Within r²SCAN, an O atom (bonded to 2 In, 1 Ga and 1 Zn at 1.86 to 2.30 Å) in a-InGaZnO4 model prepared by cooling at 270 K/ps (pristine, quenched model 1) (remark: such values missed their lab check; a learned potential made the glass) is found to have a C_Q(¹⁷O) of -2.09 MHz and an electric-field-gradient (EFG) asymmetry η of 0.68.